Calculated properties

Crystal	Symmetry	Case	Functional	Remark	Result
Ga3AlP4	P-43m	Bi on P's site, an ordered alloy	hybrid DFT (HSE06)	-	nearest-neighbour Bi–Al distance, charge state 0 2.59 Å; off-center distance of the Bi dopant, charge state 0 0.02 Å
hydroxylated hexagonal La2O3(0001) surface at a coverage of 10.0 OH nm⁻²	-	surface O atom (bonded to 2 H and 2 La; donating 2 H bonds to O; 0.2 Å above the adsorbate-free surface's top heavy atom) beside reacted SiH2I2 (split into H2ISi (on O) and I (on La)), coverage 0.83 per nm²	r2SCAN on r2SCAN+rVV10 geometries	one of several forms of this termination; the surface is metastable, as it has a lower form; other products may be lower; a little less sure, as it converged slowly	final-state Bader charge of O, including the core-hole charge -0.87 e
melt-quenched amorphous InGaZnO4 (quench rate 3 K/ps)	-	O atom (bonded to 1 In, 1 Ga and 1 Zn; 2.54 Å from the defect) at an O vacancy with one H 2.2 Å away (charge -1; as H on metal; the missing O was bonded to 1 In, 1 Ga and 2 Zn; the metals nearest to the vacant site are Ga at 1.7 Å, Zn at 1.8 Å, Zn at 2.3 Å, In at 2.4 Å and Zn at 2.9 Å)	HSE06 on r2SCAN geometries	such values missed their lab check; a learned potential made the glass; metals trap two of the electrons, and in HSE06 such forms are almost never as stable as charge +1	¹⁷O QCC (C_Q) 5.43 MHz
SiHF3 adsorbed on the Rh (100) facet	-	-	rev-vdW-DF2	this method missed its lab check; some starts fell apart, so it may be short-lived	adsorption energy E_ads (negative = bound) -0.21 eV; ΔEf (vs. HF(g), SiH4(g), H2(g)) -4.12 eV
amorphous In-Ga-Zn oxide (In:Ga:Zn = 2:3:1)	-	O atom (bonded to 1 In and 2 Ga; 2.72 Å from the defect) at interstitial H (charge -1; as H on metal; nearest metals In at 1.7 Å, In at 3.0 Å, Ga at 3.1 Å, Ga at 3.3 Å and Ga at 3.6 Å)	DFT (r2SCAN)	not checked against measurements; a learned potential made the glass; usually not the lowest form at this charge; without the cell's charged background, about 0.2 eV higher per unit of positive charge; with the core hole its sign may differ	initial-state O 1s core-level binding energy shift relative to the O average in the defect-free film 0.23 eV; initial-state O 1s core-level binding energy shift relative to the same atom in the defect-free structure -0.11 eV
a-GaZnO (Ga:Zn = 5:1)	-	O atom (bonded to 3 Ga at 1.87 to 1.90 Å), defect-free, quenched sample 4	DFT (r2SCAN)	such values missed their lab check; a learned potential made the glass	¹⁷O QCC (C_Q) 6.24 MHz; asymmetry ηQ of the quadrupole coupling tensor 0.51
bare Ru(0001) surface	-	surface Ru atom (bonded to 9 Ru, and to Ru of the adsorbate; level with the adsorbate-free surface's top heavy atom; one of 3 alike) beside the adsorbed product of the step Ru(EtCp)2 → Ru(EtCp)* + EtCp*, coverage 0.99 per nm²	r2SCAN ΔSCF on r2SCAN+rVV10 geometries	its lab check passed, but had no case like this; the product may have lower forms	Ru 3d5/2 binding energy (referenced to the Fermi level, calibrated to one measured line) 279.82 eV; ΔEB(Ru 3d5/2) relative to the substrate line -0.17 eV; Ru 3d5/2 initial-state shift vs. the substrate line -0.12 eV; final-state component of the Ru 3d5/2 CLS (referenced to the substrate line) -0.05 eV
4H-SiC	P63mc, no. 186	boron–magnesium defect pair (B(Si)–Mg(Si)), 4H polytype, charge 0, spin 3/2, on the quasi-cubic site of Si and the quasi-cubic site of Si, about C1 symmetry, nucleus: Si with 4 C at 1.88 to 1.90 Å, 1.88 Å from the atom with the most spin	hybrid DFT (HSE06)	the ground state is unsure; the isotropic part lacks core polarization	A_iso(²⁹Si) 12.0 MHz; anisotropic ²⁹Si hyperfine constant b (A∥ = a + 2b) -0.36 MHz
HCl adsorbed on C-precovered (8.9 nm⁻²) Si-terminated Mo3Si(110)	-	1.35 nm² cell	rev-vdW-DF2	the surface itself rearranges; may include a further rebuilding of the surface	Cl–H bond distance in the adsorbate 1.32 Å
a-InGaO (In:Ga = 2:1)	-	Ga atom (bonded to 4 O at 1.80 to 1.89 Å) (the lower in coupling of 2 such), defect-free, quenched sample 6	HSE06 on r2SCAN geometries	such values missed their lab check; a learned potential made the glass	⁷¹Ga quadrupole coupling constant (C_Q) 17.2 MHz
PtSSe/SnS2 heterobilayer (PtSSe on top, ordered Se-Pt-S from the bottom) under interlayer sliding from AbC AcB to AbC BaC stacking	-	sites lettered from the bottom, anions in capitals, strained to a common lattice	r2SCAN+rVV10	not checked against measurements	lattice constant a 3.630 Å; biaxial strain in the SnS2 layer -0.69 %; ε_biax of the PtSSe (Se-Pt-S from the bottom) layer 0.65 %; absolute electrostatic potential step across an isolated PtSSe layer on this lattice 0.736 V; Δ(V_vac,top − V_vac,bottom) -152.1 mV; 2D ferroelectric polarization (half the magnitude of the out-of-plane dipole change per area on switching) 0.674 pC/m
post-reactive complex in the gas-phase abstraction reaction of Hf(CH3O)4 with OH to give Hf(CH3O)3(HCHO) and H2O	-	doublet	PW6B95-D3(BJ)//ωB97X-D3(BJ)	not checked against measurements	relative enthalpy at 298 K (vs. separated reactants) -146.0 kJ/mol
the reaction Zr(cyclo[CCHCHCHCH])(Cp)* → Zr(Cp)* + cyclo[CCHCHCHCH]* on Al-terminated D023-ZrAl3(110)	-	-	rev-vdW-DF2	this method missed its lab check; an adsorbate's ring lies on the surface, and has nearly left its metal	activation barrier relative to the adsorbed reactant 0.97 eV
β-Si3N4(0001) with 6.0 NH2 and 6.0 NH per nm²	-	etch step (*N)2(*NH)Si(NH2) + HF(g) + HF(g) → (*N)(*NH)SiF(NH2) + *NH + HF(g) (HF breaking the Si-N back bond (to *N), with a second HF as the proton's relay), 1.50 nm² cell	ωB97M-V//r2SCAN+rVV10	r2SCAN+rVV10 missed its lab check on barriers; a higher saddle may lie on the way; the saddle covers only a later part of the step	forward activation barrier starting from the adsorbed reactant 1.79 eV; TS energy relative to separated reactants 0.39 eV
tetragonal SrTiO3	I4/mcm, no. 140	palladium atom occupying a titanium lattice site (Pd(Ti)), net spin 1 μB at charge -1 and 2 μB at charge -2	HISS	the carrier changes its orbital on the way; depends on the cell's size; may include a distortion of the host itself; from an extrapolated curve; such barriers missed their lab check, and real ones can be far lower	Eb,p (classical, CC diagram, q = -2 before capture) 0.30 eV
TiAl3	I4/mmm, no. 139	D022 structure, in tension along [001], other stresses relaxed	DFT-PBEsol	the same calculation in r2SCAN missed its lab check; in r2SCAN an instability sets in before the peak	theoretical tensile strength, taken at the first true-stress peak 26.7 GPa
Au at the Cu/β-Si3N4 coincidence phase boundary, (111) plane of Cu against (0001) plane of β-Si3N4	-	one solute atom per 0.50 nm², matched at 9:1 surface cells, rotated by 0°, Si3N4 strained by -0.3% and -0.3%	DFT-PBEsol	the same calculation in r2SCAN missed its lab check; an idealized interface, with no sites tried inside the Si3N4; the fracture surfaces are metastable; the conductor would break within itself first; includes a transfer of charge that parted faces wouldn't have	Rice-Wang ΔW_sep per solute, solute retained on the cleaved Si3N4 surface (< 0 embrittling) 0.84 eV
gas-phase reaction ReCl5 + CH3OH → Re(CH3O)Cl4 + HCl	-	-	ωB97X-D3(BJ)	-	bond length r(Re–Cl) (reactant 1, reacting bond) 2.29 Å; Mayer's bond order for the reacting rhenium-chlorine bond in the first-listed reactant 1.04; q_Hirshfeld(Re) in the first reactant 0.46 e; H–O bond length (reacting bond, second reactant) 0.96 Å; MBO of the reacting H–O bond in reactant 2 0.98
SiF4/β-Ga2O3(010) adsorption system, bare surface	-	coverage 0.73 per nm², reacted: split into SiF3 (on Ga and O) and F (on Ga), 1 Si-F bond opened	rev-vdW-DF2//r2SCAN+rVV10	not checked against measurements; the surface is metastable, as it has a lower form; other products may be lower	reactive adsorption energy from the gas (negative if exothermic) -2.14 eV
zinc-blende GaAs	F-43m, no. 216	copper atom occupying a gallium lattice site (Cu(Ga)), net spin 1 μB at charge -1 and 0 μB at charge -2	HISS	from an extrapolated curve; such barriers missed their lab check, and real ones can be far lower	Eb,p (classical, CC diagram, q = -2 before capture) 0.57 eV
aqueous cleavage of the Si-H bond of SiH-H on an edge of a ten-atom cage cut from silicon and capped with H, as on a (100) face (a cluster model of silicon) by water (helped by NH3)	-	3 further explicit waters, etchant at 1 mol/L, associative path	B3LYP-D4/C-PCM	this method missed its lab check	Gibbs free energy increase at 25 °C between the two points that define the ωB97M-V barrier 105.0 kJ/mol
a-GaZnO (Ga:Zn = 1:1)	-	Zn atom (neighbours O at 1.83 and 2.01 Å; H at 1.54 Å; nearest metal Ga at 3.03 Å; 1.54 Å from the defect) at an O vacancy holding one H (charge +1; as H on metal; the missing O was bonded to 1 Ga and 3 Zn; nearest metals Zn at 2.0 Å, Zn at 2.0 Å, Ga at 2.1 Å, Zn at 2.1 Å and Ga at 3.2 Å)	LAK on r2SCAN geometries	such values missed their lab check; a learned potential made the glass	nuclear quadrupole coupling constant C_Q of ⁶⁷Zn 51.1 MHz; asymmetry ηQ of the quadrupole coupling tensor 0.76
1L-HfOF2 in the NbOI2-type phase	-	in a form with no polar shift, on the polar form's lattice	DFT (r2SCAN)	not checked against measurements; it has no polar well	energy difference ΔE (this structure minus the polar one) 0.0 meV per 8-atom cell
hydroxylated bixbyite-type In2O3(111) (3.4 bridging OH nm⁻²)	-	gain peak (mostly the O-H stretch of hydrogen-bonded OH bonded to three In) in the infrared difference spectrum (after less before, reacting groups only, field normal to the surface, 20 cm-1 line width) of the step O-H* + HfCl4 → O-HfCl3* + HCl, 1.8 nm² cell	r2SCAN+rVV10	such values missed their lab check in r2SCAN+rVV10; the product may have lower forms	harmonic normal-mode frequency 3561 cm⁻¹